Calculated properties

At the BEEF-vdW on rescaled rev-vdW-DF2 geometries level, Pd on one Si site 5.4 Å below the Si-terminated C49-TiSi2(021) surface (axes a < c < b) (remark: the same calculation in rev-vdW-DF2 missed its lab check on pure metals; the real surface would probably be partly covered by its own adatoms) shows a substitution energy E_sub (Pd on the Si site, elemental solid reference states) of 0.68 eV.

At the BEEF-vdW on rescaled rev-vdW-DF2 geometries level, In_Ta in ε-TaN(10-11) (N termination, site depth 3.3 Å) (remark: the same calculation in rev-vdW-DF2 missed its lab check on pure metals) shows a formation energy of substitutional In at the Ta site relative to InH3(g) − 3/2 H2(g) and Ta(s) of 2.36 eV.